Calculated properties

We ran DFT (r2SCAN) on InGa3O6 (P-1) and found that its work of adhesion at the interface with Ag(001) calculated with the r2SCAN functional is 0.42 J/m², its interfacial energy with Ag(001) (r2SCAN) is 1.17 J/m² and its r2SCAN wetting ratio with Ag(001) is 0.21. We ran r²SCAN+rVV10 on tetragonal Ag2BaGeS4(001)/cubic BaTe(100) and found that its W_sep is 0.575 J/m², its minimum atom–atom distance between film and substrate is 3.07 Å and its interface dipole potential is 1.05 eV. We ran r²SCAN+rVV10 on hexagonal Cd(10-10)/hexagonal YInO3(11-20) (remark: this method failed a lab check: work of separation) and found that its W_sep is 0.870 J/m². When tetragonal ScVO4(101)/orthorhombic SiS2(010) is calculated with r²SCAN+rVV10, the W_sep is 0.296 J/m², the minimum atom–atom distance between film and substrate is 2.86 Å and the interface dipole potential is 0.274 eV.